[DFT-PBEsol] trigonal GaAlNAs (P3m1, no. 156), (0001) in-plane biaxial strain of -2.4%, no out-of-plane cell relaxation: N(E) within ~0.2 eV of EF = 0.152 states/eV per atom, elastic strain energy = 14.31 meV/atom, average in-plane normal stress (+ tensile, − compressive) = -5.761 GPa
[DFT-PBEsol] wurtzite BeSe (P63mc, no. 186): GH = 52.85 GPa, VRH Young's modulus = 129.7 GPa, energy relative to zinc blende = 5.30 meV/atom, ν (Hill average) = 0.227, polycrystalline longitudinal sound velocity = 5.890 km/s
[WC] AgAl (P-6m2), +0.8% biaxial strain in the (0001) plane: N(E) within ~0.2 eV of EF = 0.242 states/eV per atom, average band velocity magnitude at EF = 9.652 10⁵ m/s
[DFT-r2SCAN] trigonal MnVBi2 (P-3m1, no. 164): N(E) within ~0.2 eV of EF = 0.563 states/eV per atom, average band velocity magnitude at EF = 3.785 10⁵ m/s, near-EF spin polarization = 71.99 %, largest atomic spin magnetic moment = 3.906 μ_B
[DFT-PBE] rhombohedral ordered Mg0.5Zn0.5Se (R-3m, no. 166), P = 1.5 GPa: mean atomic volume = 19.7 Å3/atom
[GFN1-xTB (tight binding)] monoclinic ordered MoS0.25Se1.75 (Pm, no. 6), -0.75% equibiaxial strain in (001) (remark: doubtful: it relaxed to a cell whose proportions differ from the given one's by over 8%): mean atomic volume = 19.7 Å3/atom
[DFT-PBEsol] hexagonal FeB2 (P6/mmm, no. 191), ε_[0001] = +1.2%, uniaxial: mean transverse strain ε_trans = -0.326 %
[DFT-PBEsol] orthorhombic BaPb2Zr3O9 (Amm2, no. 38), ε_[100] = +2%, uniaxial: longest Pb–X distance (X = first-shell neighbor) = 2.354 Å, mean transverse strain ε_trans = -0.467 %
[DFT-PBE] tetragonal La3RuAl2O9 (P4/mmm, no. 123): mean atomic volume = 11.6 Å3/atom
[DFT-PBE] MgGeN2 (R3m), +1.5% biaxial strain in the (0001) plane: lowest q = 0 optical phonon frequency ν_opt (minus sign if imaginary) = 149.8 1/cm
[PBE+D3(BJ)] VSnSe4 (P2/m), +2.4% uniaxial strain along [001]: mean atomic volume = 22.5 Å3/atom
[PET-MAD-S 1.6 (machine-learned potential)] Na4SSe (P4/mmm), +2% biaxial strain in the (001) plane: lowest q = 0 optical phonon frequency ν_opt (minus sign if imaginary) = 111.7 1/cm
[DFT-PBE] orthorhombic Sc2AlN3 (Immm, no. 71), +1% equibiaxial strain in (001) (remark: doubtful): effective mass of electrons = 0.31 m_e
[DFT-PBE] wurtzite InSb, +3.6% equibiaxial strain in (11-20): elastic strain energy = 19.09 meV/atom, average in-plane normal stress (+ tensile, − compressive) = 2.507 GPa
[WC] orthorhombic GeSb2SeTe3 (Imm2, no. 44) (remark: doubtful: it includes the strain energy of another functional's geometry): ΔHf = -0.03 eV per atom
[DFT-PBEsol] orthorhombic Mn2Fe3 (Fmmm, no. 69), ε_[010] = -1.2%, uniaxial: longest Mn–X distance (X = first-shell neighbor) = 2.429 Å, mean transverse strain ε_trans = 0.393 %
[DFT-PBE] tetragonal Fe2RhNi (P4/mmm, no. 123): N(E) within ~0.2 eV of EF = 1.032 states/eV per atom, near-EF spin polarization = -73.88 %, largest atomic spin magnetic moment = 3.167 μ_B
[PET-OMat-S (machine-learned potential)] hexagonal PrMn3C2 (P6/mmm, no. 191): bulk modulus K = 197 GPa
[WC] trigonal SrAlGeH (P3m1, no. 156) (remark: doubtful: it includes the strain energy of another functional's geometry): ΔHf = -0.56 eV per atom
[DFT-PBEsol] tetragonal ordered InP0.25Sb0.75 (P-4m2, no. 115), cell parameters taken from In4AsSb3: calculated energy gap = 0.00 eV
[DFT (LDA)] tetragonal GaBP2 (P-4m2, no. 115) (remark: without LO-TO splitting): top zone-centre optical mode = 679 1/cm
[DFT-PBEsol] zincblende CdTe, -0.5% equibiaxial strain in (110): density = 5.854 g/cc, average nearest-neighbor distance ⟨dNN⟩ = 2.805 Å, shortest bond length from Cd to its first coordination sphere = 2.805 Å, longest Cd–X distance (X = first-shell neighbor) = 2.808 Å, (110) out-of-plane strain = 0.478 % [measured: unstrained CdTe (cubic, F-43m): density = 5.86 g/cm³]
[DFT-r2SCAN] W3S4Se2, two-dimensional crystal, +1.2% equibiaxial in-plane strain (remark: doubtful): valence band maximum below the vacuum level = 5.38 eV
[vdW-DF-cx] 2H-CuInO2 (P63/mmc, no. 194): calculated smallest valence-to-conduction band gap at the same k-point = 0.569 eV